Calculated properties

Compound & Space group & Case & Functional & Remark & Result \\
\hline
WNbS4 & Cm, No. 8 & nanosheet, 2 layers & r2SCAN+rVV10 & - & workfunction 6.13 eV \\
Ti5Se8 & C2/m, No. 12 & V_Ti⁰ defect (site 2 of 3), 26-atom cell & GFN1-xTB (tight binding) & doubtful: it relaxed to a cell whose proportions differ from the given one's by over 8% & D(E) averaged from about 0.4 eV below to about 0.4 eV above EF 2.157 states/eV per atom \\
AgHfGe2 & P4/nmm, No. 129 & Si_Ge defect (next to 4 Ge and 4 Hf), 1 in 16 & DFT-r2SCAN & - & D(E) averaged from about 0.4 eV below to about 0.4 eV above EF 0.378 states/eV per atom \\
Hg4CdSSe4 & I-4m2, No. 119 & - & Stillinger-Weber (force field) & - & arithmetic mean of the Voigt and Reuss shear moduli 22.03 GPa; VRH-averaged elastic modulus E 58.29 GPa; elastic stiffness coefficient c11 87.17 GPa; elastic stiffness coefficient c12 34.02 GPa; elastic stiffness coefficient c13 43.69 GPa; elastic stiffness coefficient c33 77.21 GPa \\